Q: What does r2SCAN give for Mg2 O8 Pa1 Pu1 (Cmmm, No. 65)?
A: The field gradient Vzz (Mg) is -1.59 ×10²¹ V/m², the field gradient's asymmetry (Mg) is 0.86, the quadrupole coupling size (Mg) is 7.64 MHz and the highest NQR line (Mg) is 2.07 MHz.

Task: estimate the r2SCAN result for Al7 Ca2 Cu1 (P-4m2, No. 115).
Answer: elastic constant (C11) 106 GPa, elastic constant (C12) 43.2 GPa, elastic constant (C13) 35.5 GPa, elastic constant (C33) 151 GPa, elastic constant (C44) 43.7 GPa and elastic constant (C66) 36.6 GPa